Calculated properties

Formula, Symmetry, System, Theory, Remark, Isotropic HFCC of ²⁹Si [MHz], ²⁹Si anisotropic HFCC A_aniso (A∥ = A_iso + 2A_aniso) [MHz]
4H-SiC, P63mc, "Si on C's site next to interstitial C, 4H polytype, charge +1, spin 1/2, on the quasi-cubic site of C, about Cs symmetry, nucleus: Si with 4 C at 1.85 to 1.88 Å, 2.76 Å from the atom with the most spin, mean of 2 alike", r2SCAN on HSE06 geometries, this charge is never the stable one; the isotropic part lacks core polarization, -95.1, -8.32
diamond cubic silicon, "Fd3̄m, #227", "Sn_{Si}–Crᵢ center, charge +1, spin 5/2, about C2v symmetry, nucleus: Si with 3 Si at 2.32 to 2.39 Å, 1 Cr at 2.51 Å and 1 Sn at 2.61 Å, 2.51 Å from the atom with the most spin, mean of 2 alike", DD-PBE0 on HSE06 geometries, the isotropic part lacks core polarization, 6.25, 1.02